DFT results

Crystal; System; Theory; Remark; Quadrupole coupling C_Q of ¹¹⁵In [MHz]; Field-gradient asymmetry η
amorphous InGaZnO4 generated with a cooling rate of 3 K/ps; "In atom (bonded to 6 O; 2.74 Å from the defect) at interstitial H (charge +1; as a hydroxyl; nearest metals Zn at 2.3 Å, In at 2.7 Å, In at 2.7 Å, In at 2.8 Å and Zn at 3.0 Å)"; r2SCAN; "such values missed their lab check, which had only other elements; a learned potential made the glass"; 124; 0.77